DFT results

We ran r2SCAN on MnAg3S4 in I-42m, No. 121 and found that its Vzz(Mn) is 0.84 ×10²¹ V/m², its η of the EFG at Mn is 0.00, its magnitude of the Mn quadrupole coupling constant is 6.72 MHz, its Mn NQR frequency ν_NQR (highest line) is 2.02 MHz, its Vzz(S) is 3.59 ×10²¹ V/m² and its η of the EFG at S is 0.20.
When La2Zn in P4/mmm is calculated with r2SCAN, the volume is 30.5 Å³ per atom.
We ran r2SCAN on IrCo2Nb in Cmcm, No. 63 and found that its total magnetic moment per atom is 0.00 Bohr magnetons per atom.
When C8H8Cl2CoN2S2 in C2/c is calculated with r2SCAN+rVV10, the total magnetic moment per atom is 0.13 Bohr magnetons per atom.
We ran r2SCAN on Ga5V2 in P4/mbm, No. 127 and found that its imaginary part of the dielectric constant due to interband transitions at 0.5 eV is 24, its imaginary part of the dielectric constant due to interband transitions at 0.75 eV is 28, its imaginary part of the dielectric constant due to interband transitions at 1 eV is 28, its imaginary part of the dielectric constant due to interband transitions at 1.25 eV is 32, its imaginary part of the dielectric constant due to interband transitions at 1.5 eV is 45 and its imaginary part of the dielectric constant due to interband transitions at 2 eV is 28.
When InZn3Mg4Ba2 in P-4m2, No. 115 is calculated with r2SCAN, the barium 5d density of states at the Fermi energy per eV per barium atom is 1.08, the zinc 3d density of states at the Fermi energy per eV per zinc atom is 0.004, the indium 5s density of states at the Fermi energy per eV per indium atom is 0.040 and the indium 5p density of states at the Fermi energy per eV per indium atom is 0.71.
We ran r2SCAN on ZrScGe4 in Amm2, No. 38 and found that its magnitude of the Zr quadrupole coupling constant is 7.74 MHz and its Zr NQR frequency ν_NQR (highest line) is 2.32 MHz.
When caesium chromium triiodide (CsCrI3) in Pbcn, No. 60 is calculated with r2SCAN+U+rVV10, the ΔE to next VB (same spin) is 0.00 eV.
When RhGa2 in Pnma is calculated with r2SCAN, the volume is 14.9 Å³ per atom.
When GaNi7Sb2As2 in I4/mmm, No. 139 is calculated with r2SCAN, the incompressibility is 129 GPa.
When Sn6NiEr2 in Cmmm, No. 65 is calculated with r2SCAN, the Fermi-level density of states g(EF) in the presence of SOC is 0.32 per eV per atom.
We ran r2SCAN on WCr3 in Fm-3m and found that its shear modulus is 131 GPa, its Young's modulus is 315 GPa, its Poisson's ratio ν is 0.20, its theoretical density is 10.5 g/cm^3, its bulk modulus is 174 GPa and its Ranganathan–Ostoja-Starzewski anisotropy index is 0.21.